crystal, functional, remark, result
Mo(110) with adsorbed AlH₂, rev-vdW-DF2, "some starts fell apart, so it may be short-lived", net Bader charge on the adsorbate 0.06 e; work function change on adsorption (one adsorbate per 1.12 nm²) 0.16 eV; highest harmonic wavenumber of the adsorbate 1866 cm-1
Ru(0001) with adsorbed CH₂CH₂CHC, rev-vdW-DF2, -, net Bader charge on the adsorbate -0.74 e; work function change on adsorption (one adsorbate per 1.02 nm²) -0.52 eV; highest harmonic wavenumber of the adsorbate 3014 cm-1